| Formula | Symmetry | Theory | Result |
|---|---|---|---|
| YZrAg intermetallic | Cmcm, no. 63 | DFT-r2SCAN | unscreened plasma energy of free electrons 3.03 eV; least unscreened plasma energy over polarisations 2.21 eV; lowest plasmon 12.72 eV; plasmonic quality −ε1/ε2 at 633 nm 0.17; sunlight absorbed by an opaque piece 41 %; daylight through a 10 nm film 26 % |
| LaIrPtGa5 | Imm2 | DFT-r2SCAN | unscreened plasma energy of free electrons 4.69 eV; least unscreened plasma energy over polarisations 3.79 eV; lowest plasmon 14.14 eV; plasmonic quality −ε1/ε2 at 633 nm 0.10; sunlight absorbed by an opaque piece 41 %; daylight through a 10 nm film 24 % |
| Ti4Se5S | C2/m, no. 12 | DFT-r2SCAN | unscreened plasma energy of free electrons 2.43 eV; least unscreened plasma energy over polarisations 1.29 eV; lowest plasmon 20.25 eV; plasmonic quality −ε1/ε2 at 633 nm 0.04; sunlight absorbed by an opaque piece 51 %; daylight through a 10 nm film 42 % |
| TaPd2Pt intermetallic | I-4m2, no. 119 | DFT-r2SCAN | unscreened plasma energy of free electrons 4.51 eV; least unscreened plasma energy over polarisations 4.45 eV; lowest plasmon 23.70 eV; interband onset 0.57 eV; sunlight absorbed by an opaque piece 47 %; daylight through a 10 nm film 17 % |
| Ni3CuGa2 intermetallic | P-3m1, no. 164 | DFT-r2SCAN | unscreened plasma energy of free electrons 5.74 eV; least unscreened plasma energy over polarisations 5.26 eV; lowest plasmon 14.90 eV; plasmonic quality −ε1/ε2 at 633 nm 0.40; sunlight absorbed by an opaque piece 37 %; daylight through a 10 nm film 38 % |
| Hf2NbZn | P4/mmm | DFT-r2SCAN | unscreened plasma energy of free electrons 5.09 eV; least unscreened plasma energy over polarisations 3.64 eV; lowest plasmon 18.13 eV; sunlight absorbed by an opaque piece 40 %; daylight through a 10 nm film 29 %; width of hyperbolic range 0.00 eV |
| Sr2Ag3In4Sn | P-4m2 | DFT-r2SCAN | unscreened plasma energy of free electrons 4.80 eV; least unscreened plasma energy over polarisations 3.80 eV; lowest plasmon 10.82 eV; plasmonic quality −ε1/ε2 at 633 nm 0.23; sunlight absorbed by an opaque piece 37 %; daylight through a 10 nm film 25 % |
| HfZrCTe | R3m, no. 160 | DFT-r2SCAN | unscreened plasma energy of free electrons 2.58 eV; least unscreened plasma energy over polarisations 2.13 eV; lowest plasmon 19.17 eV; sunlight absorbed by an opaque piece 53 %; daylight through a 10 nm film 34 %; width of hyperbolic range 0.00 eV |
| zirconium arsenide (Zr2As) | I4/mmm, no. 139 | DFT-r2SCAN | unscreened plasma energy of free electrons 3.93 eV; least unscreened plasma energy over polarisations 2.83 eV; lowest plasmon 18.34 eV; plasmonic quality −ε1/ε2 at 633 nm 0.24; sunlight absorbed by an opaque piece 41 %; daylight through a 10 nm film 27 % |
| Mg3Pd2Al9 intermetallic | Immm, no. 71 | DFT-r2SCAN | unscreened plasma energy of free electrons 5.38 eV; least unscreened plasma energy over polarisations 4.74 eV; lowest plasmon 14.77 eV; plasmonic quality −ε1/ε2 at 633 nm 0.32; sunlight absorbed by an opaque piece 30 %; daylight through a 10 nm film 11 % |
| sodium platinum oxide (NaPt3O4) | Pm-3n, no. 223 | DFT-r2SCAN | unscreened plasma energy of free electrons 4.14 eV; sunlight absorbed by an opaque piece 58 %; daylight through a 10 nm film 43 %; mean interband ε2 from 800 to 2500 nm 7.4 |
| gold bismuth antimonide (Au2BiSb3) | R-3, no. 148 | r²SCAN+rVV10 | unscreened plasma energy of free electrons 4.67 eV; lowest plasmon 14.88 eV; plasmonic quality −ε1/ε2 at 633 nm 0.19; sunlight absorbed by an opaque piece 35 %; daylight through a 10 nm film 14 %; width of hyperbolic range 0.00 eV |
| YPt8Ag3 intermetallic | R3m, no. 160 | DFT-r2SCAN | unscreened plasma energy of free electrons 4.61 eV; least unscreened plasma energy over polarisations 4.38 eV; plasmonic quality −ε1/ε2 at 633 nm 0.45; sunlight absorbed by an opaque piece 32 %; daylight through a 10 nm film 25 %; width of hyperbolic range 0.00 eV |
| Pd3Cu2Al intermetallic | Cmmm, no. 65 | DFT-r2SCAN | unscreened plasma energy of free electrons 5.19 eV; least unscreened plasma energy over polarisations 4.84 eV; plasmonic quality −ε1/ε2 at 633 nm 0.59; sunlight absorbed by an opaque piece 35 %; daylight through a 10 nm film 31 %; width of hyperbolic range 0.00 eV |
| Ag5Au2Bi intermetallic | Immm, no. 71 | DFT-r2SCAN | unscreened plasma energy of free electrons 6.40 eV; least unscreened plasma energy over polarisations 6.25 eV; plasmonic quality −ε1/ε2 at 633 nm 1.1; sunlight absorbed by an opaque piece 24 %; daylight through a 10 nm film 28 %; width of hyperbolic range 0.00 eV |
| Mg2Ag5Au intermetallic | Pbam, no. 55 | DFT-r2SCAN | unscreened plasma energy of free electrons 7.72 eV; least unscreened plasma energy over polarisations 7.61 eV; lowest plasmon 7.28 eV; plasmonic quality −ε1/ε2 at 633 nm 4.7; sunlight absorbed by an opaque piece 14 %; daylight through a 10 nm film 48 % |
| La4MgAl2 | R-3m | DFT-r2SCAN | unscreened plasma energy of free electrons 2.64 eV; least unscreened plasma energy over polarisations 2.52 eV; lowest plasmon 11.38 eV; plasmonic quality −ε1/ε2 at 633 nm 0.03; sunlight absorbed by an opaque piece 41 %; daylight through a 10 nm film 22 % |
| LaCo2BP | I4mm, no. 107 | DFT-r2SCAN | unscreened plasma energy of free electrons 3.03 eV; least unscreened plasma energy over polarisations 2.73 eV; lowest plasmon 14.11 eV; sunlight absorbed by an opaque piece 48 %; daylight through a 10 nm film 28 %; width of hyperbolic range 0.00 eV |
| BaBi2 | C2/m | r²SCAN+rVV10 | unscreened plasma energy of free electrons 3.37 eV; least unscreened plasma energy over polarisations 1.47 eV; lowest plasmon 10.57 eV; sunlight absorbed by an opaque piece 50 %; daylight through a 10 nm film 34 %; width of hyperbolic range 0.00 eV |
| AgZn6Al intermetallic | P4/mmm, no. 123 | DFT-r2SCAN | unscreened plasma energy of free electrons 8.36 eV; least unscreened plasma energy over polarisations 8.01 eV; lowest plasmon 12.15 eV; plasmonic quality −ε1/ε2 at 633 nm 2.9; sunlight absorbed by an opaque piece 13 %; daylight through a 10 nm film 20 % |
| strontium ruthenium phosphide (Sr2Ru12P7) | P-6, no. 174 | DFT-r2SCAN | unscreened plasma energy of free electrons 1.69 eV; least unscreened plasma energy over polarisations 1.05 eV; lowest plasmon 21.22 eV; sunlight absorbed by an opaque piece 45 %; daylight through a 10 nm film 21 %; width of hyperbolic range 0.00 eV |
| TmAgSn intermetallic | P63mc, no. 186 | DFT-r2SCAN | unscreened plasma energy of free electrons 2.08 eV; least unscreened plasma energy over polarisations 1.44 eV; lowest plasmon 13.22 eV; sunlight absorbed by an opaque piece 50 %; daylight through a 10 nm film 16 %; width of hyperbolic range 0.01 eV |
| Hf6NiBi2 intermetallic | P-62m, no. 189 | DFT-r2SCAN | unscreened plasma energy of free electrons 3.27 eV; least unscreened plasma energy over polarisations 1.51 eV; lowest plasmon 17.85 eV; sunlight absorbed by an opaque piece 47 %; daylight through a 10 nm film 26 %; width of hyperbolic range 0.17 eV |
| lanthanum vanadium nitride (La2V2N5) | C2/m, no. 12 | DFT-r2SCAN | unscreened plasma energy of free electrons 2.24 eV; least unscreened plasma energy over polarisations 1.26 eV; lowest plasmon 12.66 eV; interband onset 0.50 eV; sunlight absorbed by an opaque piece 69 %; daylight through a 10 nm film 55 % |
| VWMo intermetallic | Amm2, no. 38 | DFT-r2SCAN | unscreened plasma energy of free electrons 6.37 eV; least unscreened plasma energy over polarisations 5.91 eV; lowest plasmon 10.96 eV; plasmonic quality −ε1/ε2 at 633 nm 0.05; sunlight absorbed by an opaque piece 35 %; daylight through a 10 nm film 16 % |
| calcium palladium gallium germanide (Ca2Pd4GaGe3) | P-4m2, no. 115 | DFT-r2SCAN | unscreened plasma energy of free electrons 5.17 eV; least unscreened plasma energy over polarisations 4.14 eV; lowest plasmon 13.08 eV; plasmonic quality −ε1/ε2 at 633 nm 1.2; sunlight absorbed by an opaque piece 30 %; daylight through a 10 nm film 40 % |
| Mg2Pd9Zn intermetallic | P4/mmm, no. 123 | DFT-r2SCAN | unscreened plasma energy of free electrons 5.21 eV; least unscreened plasma energy over polarisations 5.00 eV; plasmonic quality −ε1/ε2 at 633 nm 0.37; sunlight absorbed by an opaque piece 31 %; daylight through a 10 nm film 25 %; width of hyperbolic range 0.00 eV |
| Ca2Pt4Si3As | P-4m2 | DFT-r2SCAN | unscreened plasma energy of free electrons 4.64 eV; least unscreened plasma energy over polarisations 2.25 eV; lowest plasmon 17.90 eV; plasmonic quality −ε1/ε2 at 633 nm 0.64; sunlight absorbed by an opaque piece 36 %; daylight through a 10 nm film 36 % |
| Hf3Ru2Au intermetallic | P4/mmm, no. 123 | DFT-r2SCAN | unscreened plasma energy of free electrons 4.28 eV; least unscreened plasma energy over polarisations 3.60 eV; lowest plasmon 12.56 eV; plasmonic quality −ε1/ε2 at 633 nm 0.01; sunlight absorbed by an opaque piece 45 %; daylight through a 10 nm film 27 % |
| Zn2Al intermetallic | I4/mmm, no. 139 | DFT-r2SCAN | unscreened plasma energy of free electrons 11.71 eV; least unscreened plasma energy over polarisations 11.41 eV; lowest plasmon 13.71 eV; plasmonic quality −ε1/ε2 at 633 nm 1.7; sunlight absorbed by an opaque piece 11 %; daylight through a 10 nm film 14 % |
| La2Pt4ZnAl3 intermetallic | P-4m2, no. 115 | DFT-r2SCAN | unscreened plasma energy of free electrons 4.42 eV; least unscreened plasma energy over polarisations 2.82 eV; lowest plasmon 12.42 eV; plasmonic quality −ε1/ε2 at 633 nm 0.51; sunlight absorbed by an opaque piece 37 %; daylight through a 10 nm film 35 % |
| SrYGa2 intermetallic | P4/mmm, no. 123 | DFT-r2SCAN | unscreened plasma energy of free electrons 4.53 eV; least unscreened plasma energy over polarisations 3.53 eV; lowest plasmon 12.61 eV; plasmonic quality −ε1/ε2 at 633 nm 0.12; sunlight absorbed by an opaque piece 40 %; daylight through a 10 nm film 21 % |